Calculated properties

## Ge3C (space group P3m1, no. 156), Si_Ge defect (site 6 of 6), substitution level 1/24
DFT (r2SCAN) results
remark: doubtful: it includes the strain energy of another functional's geometry
substitution energy: -0.18 eV

## ilmenite-type SnMgO3, Ta_Sn defect, substitution level 1/8
r²SCAN+rVV10 results
remark: doubtful: it includes the strain energy of another functional's geometry
substitution energy: -2.00 eV

## TiCoSi (space group P31m), Ga substituting for Si (next to 3 Co and 6 Ti), 1 in 9
DFT (LDA) results
remark: doubtful: it includes the strain energy of another functional's geometry
substitution energy: 1.32 eV

## half-Heusler SnCuMg, Cd_Mg defect, substitution level 1/8
DFT (PBEsol) results
substitution energy: 0.59 eV

## ZnCdSeTe (space group R3m, no. 160), Ag_Zn defect, substitution level 1/7
DFT (r2SCAN) results
remark: doubtful: it includes the strain energy of another functional's geometry
substitution energy: 1.20 eV

## Cd3SSeTe (space group P3m1), As substituting for S (site 2 of 2), 1 in 6
MACE-MPA-0 (machine-learned potential) results
substitution energy: 1.14 eV

## SnPd2Li (space group Fm-3m, no. 225), Pt_Pd defect, substitution level 1/16
DFT (PBEsol) results
remark: doubtful: it includes the strain energy of another functional's geometry
substitution energy: 0.05 eV

## Ti2ZrHf2N5 (space group C2/m, no. 12), Mo_Ti defect, substitution level 1/6
DFT (r2SCAN) results
substitution energy: 2.83 eV

## Sc3YB8 (space group P6/mmm, no. 191), N_B defect (site 1 of 2), substitution level 1/16
DFT (r2SCAN) results
substitution energy: 0.72 eV

## IrLaP (space group I41md, no. 109), As_P defect, substitution level 1/10
DFT (PBEsol) results
substitution energy: 0.49 eV

## Al5In2AsSb6 (space group P1, no. 1), Ga_Al defect (site 4 of 5), substitution level 1/10
PET-OMAD-S+D3(BJ) (machine-learned potential) results
substitution energy: -0.06 eV

## Sn2Si3C2Ge3 (space group P1, no. 1), In_Sn defect (site 1 of 2), substitution level 1/6
AM05 results
remark: doubtful: it includes the strain energy of another functional's geometry
substitution energy: -0.04 eV